Computed values

amorphous In-Ga oxide (In:Ga = 2:1), In atom (bonded to 5 O; 3.15 Å from the defect) at an O vacancy (charge +2; the missing O was bonded to 2 In and 1 Ga; nearest metals In at 2.2 Å, In at 2.2 Å, Ga at 2.9 Å, In at 3.1 Å and Ga at 3.2 Å) by r2SCAN meta-GGA (remark: not checked against measurements; a learned potential made the glass; without the cell's charged background, about 0.2 eV higher per unit of positive charge; with the core hole its sign may differ) → initial-state In 1s binding energy relative to the average for indium in the defect-free film 0.11 eV, initial-state indium 1s core-electron binding energy minus that of the same atom without the defect -0.15 eV
interstitial hydrogen in amorphous indium silicon oxide (In:Si = 14:1), charge state -1, H bonded to In (1.74 Å), closest O 2.43 Å away from H by r2SCAN meta-GGA (remark: a learned potential made the glass; this method's wavenumbers just missed their lab check) → frequency of the highest harmonic H mode 1682 1/cm, Bader charge of H -0.38 e
breaking of the Y-O bond by HF(aq) in yttrium silicate modeled as the cluster Y(OH)2(H2O)-OSi(OH)3, 3 additional explicit waters, etchant concentration 1 mol/L, via initial coordination of the entering group to the metal by ωB97M-V/SMD//B3LYP-D4 (remark: this method missed its lab check; the metal has fewer neighbors than in many solids, so may react far more easily than its film; the metal may hold too few waters; ωB97M-V's barriers on metals are below measured ones; forms with a further bridge, which can be much lower, were left out) → maximum Gibbs energy rise from the reactants or any minimum to a later transition state at 25 °C 36.2 kJ mol⁻¹, log10 of the per-bond transition state theory rate in s⁻¹ at 25 °C in 1 M etchant 6.5
complexation equilibrium [FeBr(H2O)5]²⁺ + Br⁻ ⇌ [FeBr2(H2O)4]⁺ + H2O in water by LC-ωPBE-D3(BJ)/SMD//B3LYP-D4 with no outer waters (remark: the same calculation in ωB97M-V/SMD missed its lab check; the method's mean absolute error on like measurements is 10.4 log units) → lg K for complex formation at 25 °C 10.2